Simulation summary

compound, space group, case, functional, remark, N(E) within ~0.4 eV of E_F [states/eV per atom]
CaBe₂Ge₂, Cmme, -, PBE+D3(BJ), -, 0.148
Zr₂CSn MAX phase, -, -, GGA-PBE, -, 0.388
L11 NiCu, R-3m, -, DFT-LDA, doubtful, 0.921
Ga₅AlAs₃Sb₃, R3, "lead substituting for gallium (Pb_Ga) (site 3 of 3), 1 in 10", GGA-PBEsol, doubtful, 0.168